Computed values

Within transition-state theory with Eckart tunneling on ωB97M-V//ωB97X-D3(BJ), gas-phase Zr(N(CH3)2)4 + CH3 -> Zr(CH3NCH2)(N(CH3)2)3 + CH4 (remark: not checked against measurements) is found to have a log10 of the bimolecular rate constant in cm³/(molecule·s) at 100 °C (high-pressure limit) of -17.0, a log10 of the bimolecular rate constant in cm³/(molecule·s) at 200 °C (high-pressure limit) of -16.1, a log10 of the bimolecular rate constant in cm³/(molecule·s) at 300 °C (high-pressure limit) of -15.5 and a log10 of the bimolecular rate constant in cm³/(molecule·s) at 400 °C (high-pressure limit) of -15.1.
Within rev-vdW-DF2, the band of the Si-O stretch of OH bonded to Si (mixed with the bend of OH bonded to Si; motion of the slab's own bonds; the lower in wavenumber of 2 such; 2 modes per cell) at the reacting site after the step Hf-O-H* + HfCl4 → Hf-O-HfCl3* + HCl (earlier: HfCl4 binds at O-H and loses Cl as HCl, then H2O replaces the grafted group's Cl with OH, releasing HCl (three times)) on α-cristobalite SiO2(101) with 4.9 single silanols per nm² (1.6 nm² cell) (remark: such values missed their lab check in r2SCAN+rVV10; the product may have lower forms) is found to have an intensity-weighted centroid of the harmonic frequencies of 881 cm⁻¹.
HCOOH on I-precovered Mo(110) (5.3 I/nm²) (1.12 nm² cell) was studied in rev-vdW-DF2, where its minimum adsorbate–surface O–Mo distance equals 2.10 Å, its minimum adsorbate–surface C–Mo distance equals 2.44 Å, its longest intra-adsorbate O-C bond length equals 1.47 Å, its length of the C–H bond in the adsorbed state equals 1.10 Å and its length of the O–H bond in the adsorbed state equals 0.99 Å.
the reaction AlH* → Al* + H* on Al/Cu-terminated η2-CuAl(001) (axes b < c < a) was studied in optB88-vdW//rev-vdW-DF2 (remark: this method puts whole depositions too far uphill), where its ΔE of reaction with adsorbates at infinite separation equals 0.14 eV.
a shorted Mo(110)/w-Al0.67Sc0.33N(0001)/W(110) stack, listed bottom/film/top (8 cation planes thick, ordered alloy with zigzag chains of the rarer cation, bcc Mo and bcc W strained to fit the film, abrupt single-domain model, at the top electrode) was studied in LDA on r2SCAN+rVV10 geometries (remark: the same calculation in r2SCAN+rVV10 missed its lab check; includes any change in the interface's bonding), where its n-type SBH difference between polarization states (away from minus toward the electrode) equals -0.48 eV.
Te on Si's site next to Te on Si's site in diamond cubic Si (Fd-3m) (charge +1, spin 1/2, about C3v symmetry, nucleus: Si with 4 Si at 2.35 to 2.36 Å, 4.49 Å from the atom with the most spin, mean of 3 alike) was studied in DD-PBE0 on HSE06 geometries (remark: probably depends on the cell's size), where its Voronoi atomic spin population ρ equals 0.004 electrons.
FE Hf0.5Zr0.5O2(111) (Pca2_1) between (111)-oriented platinum plates with no voltage across them (6 cation planes thick, ordered alloy, fcc Pt strained to fit the film, abrupt single-domain model, polarization counted from cubic fluorite, with 1/2 O added for each outermost cation at its top interface, polarized away from the top interface) was studied in r2SCAN+rVV10 (remark: not checked against measurements; an electrode reconstructed; an electrode reconstructed in the reference capacitor), where its change in electron barrier height at the top interface relative to the stoichiometric interface equals 0.80 eV.
Ta on the Hf site paired with Sc on the Hf site in m-HfO2 (in its lowest form at each charge) was studied in HSE06 (remark: the supercell may bias an open shell's anisotropy; not checked against measurements), where its minimum principal component of the elastic dipole tensor, charge state -1, Fermi level at the valence band maximum (positive for expansion) equals -5.1 eV, its middle eigenvalue of the elastic dipole tensor, charge state -1, EF at the valence band maximum (positive for lattice expansion) equals -3.6 eV and its largest principal value of the elastic dipole tensor in charge state -1 with the Fermi level at the VBM (positive for lattice expansion) equals 1.4 eV.
Bi on the Au site in intermetallic AuAl2 (Fm-3m) was studied in PBEsol on r2SCAN geometries (remark: not checked against measurements), where its dissolution energy of Bi with elemental bulk Bi and Au as reference states equals 2.75 eV.
the gas-phase oxidative-addition pathway from IrH(CO)3 + CH3CH2I to IrH(C2H5)I(CO)3 was studied in ωB97X-D3(BJ), where its Hirshfeld atomic charge q(Ir) in the product equals 0.09 e.
Ge (Fd-3m) doped with 1.56 at.% substitutional O (6.8×10²⁰ cm⁻³) (periodic array of neutral dopants, at the undoped r2SCAN lattice, site symmetry mm2, no spin-orbit coupling, conduction band edge taken at L) was studied in LAK on r2SCAN geometries (remark: not checked against measurements; another form is close in energy, and other methods may prefer it; one dopant per cell can't show mixed charge states), where its free carriers per dopant in the host bands equals 0.00.
An O atom (bonded to 3 In and 1 Ga; to 2 In and 1 Ga without the defect; 3.16 Å from the defect) at an O vacancy holding one H (charge -1; as H on metal; the missing O was bonded to 1 In and 2 Ga; nearest metals Ga at 1.7 Å, In at 1.9 Å, Ga at 2.1 Å, Ga at 3.1 Å and Ga at 3.6 Å) in a-In-Ga-O (cation ratio In:Ga = 1:5) was studied in r2SCAN (remark: such values missed their lab check; a learned potential made the glass; metals trap two of the electrons, and in HSE06 such forms are almost never as stable as charge +1), where its C_Q(¹⁷O) equals -3.69 MHz and its electric field gradient asymmetry parameter equals 0.25.
Pb on the Zn site in sphalerite (ZnS) (net spin 1 μB at charge +1 and 0 μB at charge 0) was studied in r2SCAN + one-dimensional multiphonon theory with HSE06 coupling (remark: other routes probably dominate; depends on where the coupling is taken; such values missed their lab check badly, and real capture can be far faster), where its hole-capture cross section of the 0 charge state at 300 K, direct multiphonon process equals 1.8e-19 cm².
SiCl4 adsorbed on Si-terminated NiSi2(111) precovered with 13.0 Si per nm² (1.15 nm² cell) was studied in rev-vdW-DF2 (remark: this method missed its lab check on clean surfaces), where its adsorbate binding energy (negative = attractive) equals -0.47 eV and its ΔE_ads relative to the clean surface (positive = weaker adsorption) equals -0.06 eV.
Within r2SCAN, the fcc Ir Σ9 (221)[1-10] symmetrical tilt grain boundary containing Ta (substituting for Ir, 2.25 solute atoms per nm²) is found to have a minimum Ta–Ir separation of 2.66 Å, a Ta solute Bader net charge of 1.80 e and an expansion normal to the boundary relative to the clean boundary of 0.02 Å.
Within LAK on r2SCAN geometries, an O atom (bonded to 4 In; 3.54 Å from the defect) at interstitial H (charge +1; as a hydroxyl; nearest metals In at 2.4 Å, In at 2.4 Å, In at 2.7 Å, Ga at 2.7 Å and Ga at 2.9 Å) in a-In-Ga-O (cation ratio In:Ga = 2:1) (remark: such values missed their lab check; a learned potential made the glass) is found to have a C_Q(¹⁷O) of 2.16 MHz.
Within r2SCAN, a Zn atom (bonded to 4 O; 3.16 Å from the defect) at two interstitial H from a split H2 (charge 0; as one H on metal and a hydroxyl; the metals nearest to either H are Zn at 1.6 Å, Zn at 2.4 Å, Zn at 2.4 Å, Zn at 2.5 Å and In at 2.6 Å) in a-In-Zn-O (cation ratio In:Zn = 1:2) (remark: such values missed their lab check; a learned potential made the glass) is found to have an electric quadrupole interaction constant C_Q(⁶⁷Zn) of -17.2 MHz and an electric field gradient asymmetry parameter of 0.76.
Migration of the Al interstitial in cubic Y2O3 (Ia-3) (path: the lowest for long-range travel, charge +1) was studied in r2SCAN (remark: a rival form or path lies close; not checked against measurements), where its migration energy Em at ΔV/V0 = -1.5% (hydrostatic) equals 1.019 eV, its migration energy Em at ΔV/V0 = +1.5% (hydrostatic) equals 0.833 eV, its activation energy for migration in the most favorable orientation, (001) biaxial strain of -2% equals 0.927 eV, its activation energy for migration in the most favorable orientation, (001) biaxial strain of +2% equals 0.769 eV, its migration energy at -1% strain under uniaxial stress along [110], most favorable orientation equals 0.931 eV and its migration energy at +1% strain under uniaxial stress along [110], most favorable orientation equals 0.849 eV.
the reaction MoO2Br2* → MoOBr2* + O* on Si-terminated Mo3Si(110) precovered with 14.8 H per nm² (1.35 nm² cell) was studied in harmonic transition-state theory on r2SCAN+rVV10//rev-vdW-DF2 (remark: the same calculation in rev-vdW-DF2 missed its lab check on clean surfaces' barriers; the layer rearranges into a higher form than its reference, and a lower one may exist; the barrier may be too high, as the path starts above the reactants' lowest state; may be too fast, as any rise to the separated fragments isn't counted), where its log10 kf(200 °C) in s⁻¹ equals -1.4, its log10 kf(300 °C) in s⁻¹ equals 1.1 and its log10 kf(400 °C) in s⁻¹ equals 2.9.
The reaction Zr(CF3COO)* + F* + CF3COOH(g) → Zr(CF3COO)2* + HF(g) at a top Zr atom (originally bonded to 6 F; already out on the surface, 6.4 Å from its lattice site) on surface-fluorinated monoclinic ZrO2(-111) (F coverage: 18.0 atoms/nm²) (in a rebuilt form of the surface, 1.33 nm² cell) was studied in r2SCAN+rVV10 (remark: not checked against measurements; a state may be metastable; the surface has many rebuilt forms, and lower ones may exist; the surface is metastable, as it has a lower form), where its energy of reaction for ligand uptake equals -0.40 eV.
The A step (close-packed, with a square microfacet) on the Ti-ended (111) surface of TiN (Fm-3m) (unreconstructed, one layer high, from the vicinal (335) surface with terraces 9.5 Å wide, second lowest-energy edge termination in PBEsol at midway chemical potentials, whose least coordinated atom is Ti with 3 neighbours, with 0.33 more N atoms per period than the crystal and its terraces would have) was studied in RPBE on rescaled PBEsol geometries (remark: the same calculation in r2SCAN+rVV10 missed its lab check; the unreconstructed terrace may be unstable against steps), where its E_step per period (μ halfway between the pure-element limits) equals -436 meV, its ledge energy per unit length at the centre of the chemical potential window set by the pure elements equals -144.2 meV/Å, its E_step per period (Ti-rich, μ_Ti = μ of pure Ti) equals 75 meV and its E_step per period (N-rich, μ_N = μ of pure N) equals -948 meV.
Within transition-state theory on RPBE with r2SCAN+rVV10's prefactor, the Pt monomer at an A step (square microfacet) on Ag(111) (remark: the same calculation in r2SCAN+rVV10 missed its lab check on barriers; the adatom is metastable, as it's lower once it enters or rearranges the surface; the prefactor is assumed, and may be tenfold off; only a scale, as the barrier is under 3 kT) is found to have a kex,down per path (T = 100 °C) of 7.7e+10 s⁻¹, a kex,down per path (T = 250 °C) of 1.7e+11 s⁻¹ and a kex,down per path (T = 400 °C) of 2.7e+11 s⁻¹.
Within ωB97X-D3(BJ), gaseous InF3(CO)⁻ (doublet, in loosely held pieces, anion of: carbonyltrifluoroindium) is found to have a smallest In–F separation of 2.022 Å and a d(In–C) of 3.579 Å.
I loss from SiI2CH3* to give SiICH3* and I* on the Si-terminated (210) facet of HfSi (axis convention b < c < a) was studied in RPBE//rev-vdW-DF2 (remark: not checked against measurements), where its ΔE of reaction with adsorbates at infinite separation equals -0.26 eV.
the aqueous cleavage of the Si-H bond of Si(SiH3)(OH)2-H (a cluster model of silicon) by NH2O⁻ (3 further explicit waters, etchant at 1 mol/L, associative path) was studied in LC-ωPBE-D3(BJ)/SMD//B3LYP-D4 (remark: this method missed its lab check), where its Gibbs free energy of the product complex relative to the separated reactants at 25 °C equals -93.1 kJ mol⁻¹.
Within optB88-vdW//rev-vdW-DF2, the reaction SiH2Cl2* → SiHCl2* + H* on Si-terminated MnP-type RhSi(011) (axes b < a < c) precovered with 12.6 Si per nm² (1.58 nm² cell) (remark: the same calculation in rev-vdW-DF2 missed its lab check on clean surfaces' barriers; the search may have missed a lower arrangement of the layer; it binds differently on the clean surface) is found to have a change in transition-state energy from the clean surface, with both energies relative to the gas of 0.48 eV.
Within r2SCAN, an O atom (bonded to 1 In, 1 Ga and 1 Zn at 1.83 to 2.14 Å) in amorphous InGaZnO_x (In/Ga/Zn molar ratio 1/3/2) (defect-free, quenched sample 6) (remark: such values missed their lab check; a learned potential made the glass) is found to have a C_Q(¹⁷O) of 4.91 MHz and an electric field gradient asymmetry parameter of 0.35.
the displacement of 2 H2O from [Sn(NH3)(H2O)4]²⁺(aq) by NH3(aq) to form [Sn(NH3)2(H2O)2]²⁺(aq) was studied in ωB97M-V/C-PCM//B3LYP-D4 with no outer waters (remark: the same calculation in ωB97M-V/SMD missed its lab check), where its log10 of the association constant at 25 °C equals 5.4.
Within HSE06, interstitial H near Si3N4 on polar GaN faces (3.7 Å into the GaN from interface 1, the Ga face, (0001), of GaN against Si3N4, bonded to 1 N at charge +1, bonded to 2 Ga at charge -1) (remark: one site in one model; a metastable level; the H stays a proton, with its electrons on the stack's own atoms; its depth differs with its charge; this method missed its lab check) is found to have an ε(0/-1) − E_VBM, GaN of 2.39 eV, a conduction band minimum of GaN minus the (0/-1) charge transition level of 0.82 eV, a (0/-1) charge transition level above the a-Si3N4 VBM of 1.84 eV and an EC − Et (0/-1, a-Si3N4) of 2.61 eV.
Within r2SCAN+rVV10//rev-vdW-DF2, the reaction HfH(cyclo[CCHCHCHCH])CpCl* → HfH(cyclo[CCHCHCHCH])(Cp)* + Cl* on Hf/N-terminated HfN(100) (remark: this method puts whole depositions too far uphill) is found to have a ΔE of reaction with adsorbates at infinite separation of 0.00 eV.
An O atom (bonded to 4 In; 3.77 Å from the defect) at interstitial H (charge -1; as a hydroxyl; nearest metals Zn at 2.4 Å, In at 2.6 Å, In at 2.7 Å, In at 3.0 Å and In at 3.3 Å) in amorphous InGaZnO_x (In/Ga/Zn molar ratio 4/1/1) was studied in r2SCAN (remark: not checked against measurements; a learned potential made the glass; metals trap two of the electrons, and in HSE06 such forms are almost never as stable as charge +1; includes a lasting rearrangement of the glass; without the cell's charged background, about 0.2 eV higher per unit of positive charge; with the core hole its sign may differ), where its initial-state chemical shift of the O 1s binding energy from its mean in the defect-free film equals -0.07 eV and its O 1s BE shift (initial state only, same atom, defective minus pristine) equals -0.26 eV.
Ti on Zr's site next to a vacancy of O in monoclinic ZrO2 (P21/c) (charge +2, on the O site with 3 Zr at 2.05 to 2.16 Å, atom: Zr with 6 O at 2.04 to 2.23 Å, 2.3 Å from the defect) was studied in PBEsol ΔSCF on r2SCAN geometries (remark: such values missed their lab check, which had only other elements), where its Zr 3d core-level shift relative to the perfect crystal equals 0.44 eV.